First-principles data

compound & case & theory & remark & result \\
\hline
the aqueous cleavage of the Si-N bond of Si(NH2)2F-NHSiH3 (a cluster model of silicon nitride) by HF with HCl & 3 further explicit waters, etchant at 1 mol/L, its parts already together, associative path & LC-ωPBE-D3(BJ)/SMD//B3LYP-D4 & this method missed its lab check & Gibbs free energy of the reactant complex relative to the separated reactants at 25 °C -16.3 kJ mol⁻¹; free energy of TS1 (Si–F formation with H transfer) relative to the isolated reactants at 25 °C -10.9 kJ mol⁻¹; relative free energy ΔG of the adduct IM1 at 25 °C (separated reactants taken as zero) -61.9 kJ mol⁻¹; G(TS2) − G(separated reactants) for H transfer at 25 °C -48.9 kJ mol⁻¹; relative free energy at 25 °C of the adduct formed as the second intermediate, with the sum of the isolated reactants set to zero -69.4 kJ mol⁻¹; ΔG(TS3, Si–O formation) vs. separated reactants at 25 °C -53.6 kJ mol⁻¹ \\
cleavage of the Si–Br bond by water, assisted by NH3, in the Si(SiH3)3–Br cluster model of halogen-etched silicon in aqueous solution & 3 extra explicit H2O, [etchant] = 1 M, direct route, no adduct & PBE0-D3(BJ)/SMD//B3LYP-D4 & this method missed its lab check & Gibbs free energy of the reactant complex relative to the separated reactants at 25 °C 31.9 kJ mol⁻¹; relative Gibbs energy of the post-reaction complex (25 °C, separated reactants as zero) -46.8 kJ mol⁻¹ \\
NH3-assisted In-P hydrolysis step in aqueous etching of InP (modeled by the In(OH)2(H2O)-PH2 cluster) & 1 M etchant, +3 explicit H2O, hydrolytic cleavage & ωB97M-V/SMD//B3LYP-D4 & this method missed its lab check; includes the metal's uptake of water; the metal may hold too few waters & Gibbs free energy of the reactant complex relative to the separated reactants at 25 °C -8.4 kJ mol⁻¹; Gibbs free energy change from the isolated reactants to the first transition state, which involves hydrogen transfer, at 25 °C 84.1 kJ mol⁻¹; G_INT − ΣG(isolated reactants) at 25 °C for the intact-bond intermediate with nothing new on the metal apart from water 31.5 kJ mol⁻¹; relative Gibbs energy of the post-reaction complex (25 °C, separated reactants as zero) 22.7 kJ mol⁻¹ \\
Si–N bond-breaking reaction between H2SO4 and Si(OH)3-NHSiH3 (silicon nitride in the cluster approximation) under aqueous conditions & explicit solvation by 3 extra waters, 1 molar etchant in preassociated form, associative channel & LC-ωPBE-D3(BJ)/SMD//B3LYP-D4 & this method missed its lab check & Gibbs free energy of the reactant complex relative to the separated reactants at 25 °C 6.1 kJ mol⁻¹; Gibbs energy of activation Δ‡G for TS1 measured from the isolated reactants (formation of the Si-O bond, 25 °C) 29.6 kJ mol⁻¹; ΔG of the adduct intermediate with respect to the separate reactants at 25 °C -0.2 kJ mol⁻¹; Gibbs free energy of TS2 (Si–N bond cleavage) relative to the separated reactants at 25 °C 23.7 kJ mol⁻¹; relative Gibbs energy of the post-reaction complex (25 °C, separated reactants as zero) -41.8 kJ mol⁻¹ \\
the aqueous oxidation of the Si-Si bond of SiH2(OH)-SiH2SiH3 (a cluster model of silicon) by H2O2 & 3 further explicit waters, etchant at 1 mol/L, multistep oxidation & ωB97M-V/SMD//B3LYP-D4 & this method missed its lab check & Gibbs free energy of the reactant complex relative to the separated reactants at 25 °C 22.6 kJ mol⁻¹; free energy of TS1 (Si–O formation with H transfer) relative to the isolated reactants at 25 °C 76.0 kJ mol⁻¹; ΔG of the adduct intermediate with respect to the separate reactants at 25 °C 74.9 kJ mol⁻¹; free energy of the second transition state (Si–O bond forming, Si–Si and O–O bonds breaking, hydrogen transfer) with respect to the isolated reactants at 25 °C 107.3 kJ mol⁻¹; relative Gibbs energy of the post-reaction complex (25 °C, separated reactants as zero) -504.4 kJ mol⁻¹ \\
aqueous-phase scission of the gallium–phosphorus bond in Ga(OH)2(H2O)-PH2 (a molecular model for GaP) by HF & 1 further explicit water, etchant at 1 mol/L, a path on which the metal first binds the new group & r²SCAN-D4/SMD//B3LYP-D4 & this method missed its lab check; includes the metal's uptake of water; the metal may hold too few waters & Gibbs free energy of the reactant complex relative to the separated reactants at 25 °C -18.0 kJ mol⁻¹; relative Gibbs free energy of TS1 (Ga-F bond forming and 2 H transfers, 25 °C, separated reactants set to zero) 12.9 kJ mol⁻¹; Gibbs free energy of the first intermediate (bond intact, new non-water ligand on the metal) relative to the separated reactants at 25 °C -33.6 kJ mol⁻¹; G_rel of the 2nd TS (3 H transfers, T = 25 °C, zero at isolated reactants) 20.3 kJ mol⁻¹; Gibbs free energy change at 25 °C from the separated reactants to the second intermediate, with the bond intact and a new non-water ligand on the metal center -9.3 kJ mol⁻¹; relative Gibbs energy of the post-reaction complex (25 °C, separated reactants as zero) -23.9 kJ mol⁻¹ \\
the aqueous cleavage of the Si-Cl bond of SiH(SiH3)2-Cl (a cluster model of silicon after a halogen's etch) by HF2⁻ & 3 further explicit waters, etchant at 1 mol/L, associative path & ωB97M-V/C-PCM//B3LYP-D4 & this method missed its lab check & Gibbs free energy of the reactant complex relative to the separated reactants at 25 °C 21.9 kJ mol⁻¹; ΔG of the adduct intermediate with respect to the separate reactants at 25 °C -15.3 kJ mol⁻¹; relative Gibbs energy of the post-reaction complex (25 °C, separated reactants as zero) -31.7 kJ mol⁻¹ \\
Ga–N bond cleavage in Ga(OH)2(H2O)-NHGa(OH)2(H2O) (a cluster model of GaN) by H2PO4⁻ in aqueous solution & 3 additional explicit H₂O, etchant at 1 mol L⁻¹, path starting with binding of the new group at the metal center & ωB97M-V/SMD//B3LYP-D4 & this method missed its lab check; includes the metal's uptake of water; the metal may hold too few waters; forms with a further bridge, which can be much lower, were left out & Gibbs free energy of the reactant complex relative to the separated reactants at 25 °C -15.5 kJ mol⁻¹; Gibbs energy of activation Δ‡G for TS1 measured from the isolated reactants (formation of the Ga-O bond, 25 °C) 7.3 kJ mol⁻¹; free energy at 25 °C of the intermediate with the bond unbroken and a new non-aqua ligand on the metal centre, relative to the isolated reactants -38.5 kJ mol⁻¹; Gibbs free energy of TS2 (Ga–N bond cleavage) relative to the separated reactants at 25 °C 18.4 kJ mol⁻¹; relative Gibbs energy of the post-reaction complex (25 °C, separated reactants as zero) -37.9 kJ mol⁻¹ \\
the aqueous oxidation of the Ge-H bond of GeF3-H by peracetic acid & 3 further explicit waters, etchant at 1 mol/L, multistep oxidation & PBE0-D3(BJ)/SMD//B3LYP-D4 & this method missed its lab check & Gibbs free energy of the reactant complex relative to the separated reactants at 25 °C 32.8 kJ mol⁻¹; relative free energy ΔG of the adduct IM1 at 25 °C (separated reactants taken as zero) 10.5 kJ mol⁻¹; Gibbs energy of the Ge–O bond-forming transition state (TS2) at 25 °C measured from the reactants at infinite separation 32.1 kJ mol⁻¹; relative free energy at 25 °C of the adduct formed as the second intermediate, with the sum of the isolated reactants set to zero 22.3 kJ mol⁻¹; Gibbs energy of the third transition state relative to the separated reactants (Ge-O forms, H-O forms, Ge-H breaks, O-O breaks and 2 H transfers, 25 °C) 91.4 kJ/mol; relative Gibbs energy of the post-reaction complex (25 °C, separated reactants as zero) -380.5 kJ mol⁻¹ \\
Si–Si bond rupture in aqueous medium with NH3 as the etching species (silicon represented by the cluster Si(OH)3–SiH3) & 3 added explicit waters, c(etchant) = 1 mol/L, along the associative path & LC-ωPBE-D3(BJ)/SMD//B3LYP-D4 & this method missed its lab check & Gibbs free energy of the reactant complex relative to the separated reactants at 25 °C 13.3 kJ mol⁻¹; Gibbs energy of activation Δ‡G for TS1 measured from the isolated reactants (formation of the Si-N bond, 25 °C) 53.4 kJ mol⁻¹; relative free energy ΔG of the adduct IM1 at 25 °C (separated reactants taken as zero) 47.2 kJ mol⁻¹; Gibbs free energy ΔG at 25 °C of the second transition state, in which the Si–Si bond breaks, referenced to infinitely separated reactants 112.9 kJ mol⁻¹; Gibbs energy of the 2nd intermediate with respect to the infinitely separated reactants at 25 °C (bond ruptured, new group attached to the centre) 92.1 kJ mol⁻¹; relative Gibbs energy of the third transition state (hydrogen transfer, 25 °C, separated reactants = 0) 90.9 kJ mol⁻¹ \\
cleavage by aqueous HF of the Si-O bond of the SiF2-O unit in cyclic SiF2O(SiH2O)2 (a model cluster for strained SiO2) & 3 added explicit waters, c(etchant) = 1 mol/L, along the associative path & ωB97M-V/SMD//B3LYP-D4 & this method missed its lab check & Gibbs free energy of the reactant complex relative to the separated reactants at 25 °C 20.4 kJ mol⁻¹; relative Gibbs free energy of TS1 (Si-F bond forming and 2 H transfers, 25 °C, separated reactants set to zero) 40.8 kJ mol⁻¹; ΔG of the adduct intermediate with respect to the separate reactants at 25 °C 26.0 kJ mol⁻¹; ΔG(TS2, Si–O cleavage + H transfer) vs. separated reactants at 25 °C 34.7 kJ mol⁻¹; relative Gibbs energy of the post-reaction complex (25 °C, separated reactants as zero) 10.8 kJ mol⁻¹ \\
Ge–H bond cleavage in GeH3-H by HF in aqueous solution & 3 extra explicit H2O, [etchant] = 1 M, direct route, no adduct & ωB97M-V/SMD//B3LYP-D4 & this method missed its lab check & Gibbs free energy of the reactant complex relative to the separated reactants at 25 °C 25.1 kJ mol⁻¹; relative Gibbs free energy of the TS for Ge–F formation, Ge–H cleavage and 4 H transfers at 25 °C (separated reactants = 0) 142.5 kJ mol⁻¹; relative Gibbs energy of the post-reaction complex (25 °C, separated reactants as zero) 14.4 kJ mol⁻¹ \\
the aqueous oxidation of the Si-Si bond of SiH(SiH3)F-SiH3 (a cluster model of silicon) by H2O2 & 3 further explicit waters, etchant at 1 mol/L, multistep oxidation & ωB97M-V/SMD//B3LYP-D4 & this method missed its lab check & Gibbs free energy of the reactant complex relative to the separated reactants at 25 °C 20.6 kJ mol⁻¹; ΔG of the adduct intermediate with respect to the separate reactants at 25 °C 42.2 kJ mol⁻¹; free energy of the second transition state (Si–O bond forming, Si–Si and O–O bonds breaking, hydrogen transfer) with respect to the isolated reactants at 25 °C 73.7 kJ mol⁻¹; relative Gibbs energy of the post-reaction complex (25 °C, separated reactants as zero) -504.6 kJ mol⁻¹ \\
aqueous cleavage of the Si-N bond of Si(NH2)2-NH in the ring Si(NH2)2NH(SiH2NH)2 (a cluster model of silicon nitride) by water & extra explicit H2O: 3, medium: pure water, mechanism: associative & LC-ωPBE-D3(BJ)/SMD//B3LYP-D4 & this method missed its lab check & Gibbs free energy of the reactant complex relative to the separated reactants at 25 °C 11.8 kJ mol⁻¹; Gibbs energy of activation Δ‡G for TS1 measured from the isolated reactants (formation of the Si-O bond, 25 °C) 75.6 kJ mol⁻¹; relative free energy ΔG of the adduct IM1 at 25 °C (separated reactants taken as zero) -0.4 kJ mol⁻¹; G(TS2) − G(separated reactants) for H transfer at 25 °C 28.4 kJ mol⁻¹; relative free energy at 25 °C of the adduct formed as the second intermediate, with the sum of the isolated reactants set to zero 27.3 kJ mol⁻¹; relative Gibbs energy of the post-reaction complex (25 °C, separated reactants as zero) -40.7 kJ mol⁻¹ \\
the aqueous cleavage of the Si-O bond of Si(OH)3-OSiH3 (a cluster model of SiO2) by water (helped by H3PO4) & 3 further explicit waters, etchant at 1 mol/L, associative path & ωB97M-V/C-PCM//B3LYP-D4 & this method missed its lab check & Gibbs free energy of the reactant complex relative to the separated reactants at 25 °C 9.3 kJ mol⁻¹; Gibbs energy of activation Δ‡G for TS1 measured from the isolated reactants (formation of the Si-O bond, 25 °C) 63.8 kJ mol⁻¹; relative free energy ΔG of the adduct IM1 at 25 °C (separated reactants taken as zero) 64.9 kJ mol⁻¹; G(TS2) − G(separated reactants) for H transfer at 25 °C 77.3 kJ mol⁻¹; relative free energy at 25 °C of the adduct formed as the second intermediate, with the sum of the isolated reactants set to zero 76.7 kJ mol⁻¹; free energy of adduct intermediate IM3 with respect to the isolated reactants at 25 °C 87.1 kJ mol⁻¹ \\
aqueous-phase scission of the gallium–nitrogen bond in Ga(OH)2(H2O)-NH2 (a molecular model for GaN) by HF & 3 additional explicit H₂O, etchant at 1 mol L⁻¹, path starting with binding of the new group at the metal center & PBE0-D3(BJ)/SMD//B3LYP-D4 & this method missed its lab check; includes the metal's uptake of water; the metal may hold too few waters & Gibbs free energy of the reactant complex relative to the separated reactants at 25 °C 9.4 kJ mol⁻¹; relative Gibbs free energy of TS1 (Ga-F bond forming and 3 H transfers, 25 °C, separated reactants set to zero) 22.1 kJ mol⁻¹; free energy at 25 °C of the intermediate with the bond unbroken and a new non-aqua ligand on the metal centre, relative to the isolated reactants -12.7 kJ mol⁻¹; Gibbs free energy of TS2 (Ga–N bond cleavage) relative to the separated reactants at 25 °C 31.7 kJ mol⁻¹; relative Gibbs energy of the post-reaction complex (25 °C, separated reactants as zero) -15.9 kJ mol⁻¹ \\
aqueous cleavage of the Sc-N bond of Sc(OH)2(H2O)-NHSc(OH)2(H2O) (a cluster model of ScN) by H2O2 (keeping its O-O bond) & 3 additional explicit H₂O, etchant at 1 mol L⁻¹, path starting with binding of the new group at the metal center & r²SCAN-D4/SMD//B3LYP-D4 & this method missed its lab check; includes the metal's uptake of water; the metal may hold too few waters; forms with a further bridge, which can be much lower, were left out & Gibbs free energy of the reactant complex relative to the separated reactants at 25 °C -54.0 kJ mol⁻¹; Gibbs energy of activation Δ‡G for TS1 measured from the isolated reactants (formation of the Sc-O bond, 25 °C) -48.8 kJ mol⁻¹; Gibbs free energy of the first intermediate (bond intact, new non-water ligand on the metal) relative to the separated reactants at 25 °C -68.3 kJ mol⁻¹; G(TS2) − G(separated reactants) for H transfer at 25 °C -69.2 kJ mol⁻¹; Gibbs free energy change at 25 °C from the separated reactants to the second intermediate, with the bond intact and a new non-water ligand on the metal center -82.4 kJ mol⁻¹; Gibbs energy ΔG at 25 °C of transition state 3 (scandium–nitrogen bond cleavage accompanied by hydrogen transfer) referenced to infinitely separated reactants -28.8 kJ mol⁻¹ \\
aqueous-phase hydrolysis of the Ge-Si linkage by water in the Ge(SiH3)2(OH)-SiH3 cluster representing SiGe & microsolvated by 3 additional waters, in pure water, direct adduct-free channel & PBE0-D3(BJ)/SMD//B3LYP-D4 & this method missed its lab check & Gibbs free energy of the reactant complex relative to the separated reactants at 25 °C 7.6 kJ mol⁻¹; G(TS) − G(separated reactants) at 25 °C for forming Ge-O, breaking Ge-Si and transferring H 159.8 kJ mol⁻¹; relative Gibbs energy of the post-reaction complex (25 °C, separated reactants as zero) 16.7 kJ mol⁻¹ \\
aqueous-phase Si–Si bond scission by water (aided by HF) in the Si(SiH3)2(OH)-SiH3 cluster model of Si & 3 added explicit waters, c(etchant) = 1 mol/L, along the associative path & ωB97M-V/C-PCM//B3LYP-D4 & this method missed its lab check & Gibbs free energy of the reactant complex relative to the separated reactants at 25 °C 23.7 kJ mol⁻¹; free energy of TS1 (Si–O formation with H transfer) relative to the isolated reactants at 25 °C 119.1 kJ mol⁻¹; ΔG of the adduct intermediate with respect to the separate reactants at 25 °C 110.9 kJ mol⁻¹; Gibbs free energy change from the separate reactants to transition state 2 (Si–Si bond rupture with 2 H transfers) at 25 °C 140.1 kJ mol⁻¹; relative Gibbs energy of the post-reaction complex (25 °C, separated reactants as zero) -58.4 kJ mol⁻¹ \\
water-induced Si–Si bond scission in the Si(OH)2F-SiH3 cluster model of silicon in aqueous solution & extra explicit H2O: 3, medium: pure water, mechanism: associative & DLPNO-CCSD(T)/CBS//B3LYP-D4 plus ωB97M-V/SMD solvation & this method missed its lab check & Gibbs free energy of the reactant complex relative to the separated reactants at 25 °C 10.6 kJ mol⁻¹; free energy of TS1 (Si–O formation with H transfer) relative to the isolated reactants at 25 °C 66.0 kJ mol⁻¹; ΔG of the adduct intermediate with respect to the separate reactants at 25 °C 61.6 kJ mol⁻¹; Gibbs free energy change from the separate reactants to transition state 2 (Si–Si bond rupture with 3 H transfers) at 25 °C 98.3 kJ mol⁻¹; relative Gibbs energy of the post-reaction complex (25 °C, separated reactants as zero) -104.4 kJ mol⁻¹ \\
silicon–chlorine bond scission in SiCl2(OH)-Cl on reaction with OH⁻ under aqueous conditions & 3 added explicit waters, c(etchant) = 1 mol/L, along the associative path & ωB97M-V/SMD//B3LYP-D4 & this method missed its lab check & Gibbs free energy of the reactant complex relative to the separated reactants at 25 °C -54.0 kJ mol⁻¹; Gibbs energy of activation Δ‡G for TS1 measured from the isolated reactants (formation of the Si-O bond, 25 °C) 6.3 kJ mol⁻¹; ΔG of the adduct intermediate with respect to the separate reactants at 25 °C 5.2 kJ mol⁻¹; ΔG(separated reactants → TS2) for Si–Cl bond cleavage with 3 transfers of H at 25 °C 14.7 kJ mol⁻¹; relative Gibbs energy of the post-reaction complex (25 °C, separated reactants as zero) -133.8 kJ mol⁻¹ \\
Si-H bond cleavage in Si(OSiH3)3-H (cluster model of Si native oxide) by aqueous H2F3⁻ & 3 added explicit waters, c(etchant) = 1 mol/L, along the associative path & ωB97M-V/SMD//B3LYP-D4 & this method missed its lab check & Gibbs free energy of the reactant complex relative to the separated reactants at 25 °C 32.9 kJ mol⁻¹; relative Gibbs free energy of TS1 (Si-F bond forming and 2 H transfers, 25 °C, separated reactants set to zero) 57.1 kJ mol⁻¹; relative free energy ΔG of the adduct IM1 at 25 °C (separated reactants taken as zero) 37.9 kJ mol⁻¹; free energy of the second transition state (Si–F bond formation and hydrogen transfer) with respect to the isolated reactants at 25 °C 75.3 kJ mol⁻¹; relative free energy at 25 °C of the adduct formed as the second intermediate, with the sum of the isolated reactants set to zero 48.6 kJ mol⁻¹; Gibbs energy of the third transition state relative to the separated reactants (Si-H breaks and 3 H transfers, 25 °C) 76.6 kJ/mol \\
oxidative attack of H2O2 on the Si–Ge bond of the SiH(GeH3)2–GeH3 cluster model of SiGe in water & single-step oxidation in 1 M etchant, 3 extra water molecules treated explicitly & ωB97M-V/C-PCM//B3LYP-D4 & this method missed its lab check & Gibbs free energy of the reactant complex relative to the separated reactants at 25 °C 41.5 kJ mol⁻¹; Gibbs energy of the transition state relative to the separated reactants (Si-O forms, Ge-O forms, Si-Ge breaks, O-O breaks and 3 H transfers, 25 °C) 154.7 kJ/mol; relative Gibbs energy of the post-reaction complex (25 °C, separated reactants as zero) -371.6 kJ mol⁻¹ \\
the aqueous cleavage of the Si-F bond of Si(OH)2F-F by acid hydrolysis with H3O⁺ & 3 further explicit waters, etchant at 1 mol/L, associative path & ωB97M-V/SMD//B3LYP-D4 & this method missed its lab check; probably too high, as the hydronium must stay beside the bond & Gibbs free energy of the reactant complex relative to the separated reactants at 25 °C 32.2 kJ mol⁻¹; Gibbs energy of activation Δ‡G for TS1 measured from the isolated reactants (formation of the Si-O bond, 25 °C) 58.3 kJ mol⁻¹; relative free energy ΔG of the adduct IM1 at 25 °C (separated reactants taken as zero) 50.9 kJ mol⁻¹; G_rel of the 2nd TS (2 H transfers, T = 25 °C, zero at isolated reactants) 90.6 kJ mol⁻¹; relative free energy at 25 °C of the adduct formed as the second intermediate, with the sum of the isolated reactants set to zero 60.4 kJ mol⁻¹; Gibbs energy ΔG at 25 °C of transition state 3 (silicon–fluorine bond cleavage accompanied by hydrogen transfer) referenced to infinitely separated reactants 85.9 kJ mol⁻¹ \\